Simulation summary

Within DFT-r2SCAN, trigonal TaWSi₂C₄ (space group P3m1, No. 156) (ε_biax = -2.4% in the (0001) plane) is found to have an out-of-plane strain normal to (0001) of 1.385 %.
wurtzite zinc sulphide (space group P6₃mc, No. 186) (ε_biax = -1.6% in the (0001) plane) was studied in DFT-PBEsol, where its out-of-plane strain normal to (0001) equals 1.006 %.